{"formula": "Ga2AgLa8", "sg": "No. 2", "case": "neutral interstitial Ga, 33-atom simulation cell, with respect to the elemental phases", "xc": "DFT-PBEsol", "remark": "doubtful: a label or description may not fit the structure that was computed", "ΔEf [eV]": -0.62}
{"formula": "CaHF", "sg": "No. 216", "xc": "SevenNet-l3i5 (machine-learned potential)", "formation energy referenced to the Fm-3m phases of CaF2 and CaH2 [meV/atom]": 33.71}
{"formula": "RhLaMgGe2", "sg": "No. 119", "case": "La-site Sr, 1 out of 5", "xc": "OFR2", "remark": "doubtful: it includes the strain energy of another functional's geometry", "substitutional energy [eV]": 1.05}
{"formula": "VCo2Ge2", "sg": "No. 139", "xc": "DFT-PBEsol", "net magnetization [μB per atom]": 0.14}
{"formula": "Al3NiPtRu", "sg": "No. 99", "case": "Pt-site Zn, 1 out of 4", "xc": "DFT-HSE06", "D(E) averaged from about 0.4 eV below to about 0.4 eV above EF [states/eV per atom]": 0.233}
{"formula": "W3Zr3N4(100)", "sg": "No. 5", "case": "7.8 Å thick", "xc": "r²SCAN+SOC", "remark": "doubtful: it includes the strain energy of another functional's geometry", "surface energy [J/m²]": 2.03}
{"formula": "Mo4WNb3", "sg": "No. 123", "case": "W-site vanadium, 1 out of 4", "xc": "DFT-PBEsol", "D(E) averaged from about 0.4 eV below to about 0.4 eV above EF [states/eV per atom]": 0.600}
{"formula": "PtIr7", "sg": "No. 225", "xc": "DFT (LDA)", "D(E) averaged from about 0.4 eV below to about 0.4 eV above EF [states/eV per atom]": 1.099}
{"formula": "SnGe11", "sg": "Pm", "case": "Al substituting for Ge (site 1 of 11), 1 in 44", "xc": "optB86b-vdW", "remark": "doubtful: it includes the strain energy of another functional's geometry", "substitutional energy [eV]": 0.04}
{"formula": "WMoTa14", "sg": "No. 65", "xc": "MS1", "D(E) averaged from about 0.4 eV below to about 0.4 eV above EF [states/eV per atom]": 1.205}
{"formula": "AgLuCs2Br6", "sg": "No. 225", "case": "neutral O interstitial defect, 30-atom simulation cell, with respect to the elemental phases", "xc": "DFT-PBEsol", "ΔEf [eV]": 0.11}
{"formula": "Re4USc", "sg": "No. 186", "xc": "mBEEF", "remark": "doubtful: it includes the strain energy of another functional's geometry", "formation energy referenced to the P63/mmc phases of URe2 and ScRe2 [meV/atom]": 94.91}
{"formula": "Y2O3", "case": "(001) slab, approximately 13 Å thick", "xc": "DFT (LDA)", "EA [eV]": 1.93}
{"formula": "BaScCuSe3", "sg": "P21/m", "xc": "HSEsol", "calculated bandgap energy [eV]": 1.30}
{"formula": "GaNi2La2", "sg": "No. 15", "xc": "DFT-PBEsol", "formation energy from the elements [eV atom⁻¹]": -0.48}
{"formula": "SnGe3Si3", "sg": "No. 160", "xc": "DFT-r2SCAN", "G_Hill [GPa]": 50.70, "modulus of elasticity (Hill average) [GPa]": 123.7, "elastic stiffness constant C11 [GPa]": 143.9, "elastic stiffness constant C12 [GPa]": 39.39, "elastic stiffness constant C13 [GPa]": 33.06}